Calculated properties

H-covered Ru(0001) (θ = 1 ML, fcc sites), surface Ru atom (bonded to 2 H and 9 Ru, and to Zr of the adsorbate; level with the adsorbate-free surface's top heavy atom; one of 2 alike) beside intact adsorbed Zr(NMe2)4, surface coverage 0.99 nm⁻²; r²SCAN+rVV10 (remark: partly dissociated, with a bond stretched by over 18%; a bond of the surface opens); shortest Ru–H bond length: 1.79 Å; length of the longest ruthenium–hydrogen bond: 1.81 Å; lower end of the Ru–Ru bond-length range: 2.63 Å; max. Ru-Ru bond distance: 2.73 Å; Ru–Zr(ads) bond length: 3.17 Å